Computed values

A sheet of PdGeS3 was studied in HSE06 (remark: doubtful: this method may have relaxed the cell to another structure than the given one), where its theoretical widest band gap in the vicinity of the Fermi level equals 2.861 eV and its theoretical gap between the highest occupied and lowest unoccupied levels equals 2.861 eV. Within r2SCAN, ZrTi5NbBi in #38 is found to have a K0 of 110 GPa. A15 Cr3Ru was studied in optB88-vdW, where its density of states N(E) averaged over approximately EF ± 0.4 eV equals 1.343 states/eV per atom. Within HSE06, a neutral O vacancy defect (VO) (site 3 of 4) in YScGe2O7 in #5 (33-atom cell) is found to have a maximum atomic displacement in the host lattice of 0.482 Å. The (110) surface of MgYAu2 in P4/mmm (9.6 Å film) was studied in r2SCAN (remark: doubtful), where its density of states N(E) averaged over approximately EF ± 0.2 eV equals 0.610 states/eV per atom. Within r2SCAN, N incorporated on the O sublattice (NO) (4-fold site) in La2ScPdO6 in #12 (1 in 18) is found to have an a-axis lattice constant of 9.887 Å, a b of 5.613 Å, a cell length c of 5.692 Å, a mean dopant–neighbour distance over the 2 closest atoms of 2.022 Å and a relative variation of the volume per atom of -1.388 %. Within HSE06, the (100) surface of BaIrNiSi2 in I-4m2 (4.0 Å film) is found to have a work function φ of 4.2 eV. Nb incorporated on the Mo sublattice (NbMo) in W7Mo in #166 (1 in 4) was studied in vdW-DF3-opt1 (remark: doubtful: it includes the strain energy of another functional's geometry), where its substitution energy E_sub equals -0.4 eV. Within r2SCAN, AgCu2I2Br2 in Cmm2 is found to have an a-axis lattice constant of 8.041 Å, a b of 8.277 Å, a cell length c of 6.256 Å, a crystallographic density Dx of 5.173 g/cm^3, a mean NN distance of 2.512 Å and an average bond length from Ag to its 4 closest atoms of 2.724 Å. A (100)-oriented surface of V3Mo8 in #12 (14.1 Å film) was studied in LDA, where its density of states N(E) averaged over approximately EF ± 0.2 eV equals 0.790 states/eV per atom. Within HSE06, Sc substituting for Ti in L12 TiPd3 in Pm-3m (25% Sc) (remark: doubtful: the average over energy may be far from the value at the Fermi level itself, and can even change the other way) is found to have a density of states N(E) averaged over approximately EF ± 0.4 eV of 0.119 states/eV per atom. Within PBEsol, Ti8ZnSb2 in #2 (remark: doubtful: it relaxed to a cell whose proportions differ from the given one's by over 8%) is found to have a density of states N(E) averaged over approximately EF ± 0.4 eV of 1.139 states/eV per atom.